DFT results

Calculations on a surface Ru atom (bonded to H and 9 Ru, and to C of the adsorbate; 1.2 Å below the adsorbate-free surface's top heavy atom) beside intact adsorbed Ru(EtCp)2 on 0.25 ML O(hcp)/Ru(0001)-(2×2) (θ = 0.99 nm⁻²) with RPBE ΔSCF on r2SCAN+rVV10 geometries (remark: its lab check passed, but had no case like this) yield a core-level Ru 3d5/2 binding energy (from the Fermi level, calibrated to one measured line) of 279.63 eV and a core-level Ru 3d5/2 binding-energy shift (relative to the substrate's own line) of -0.36 eV.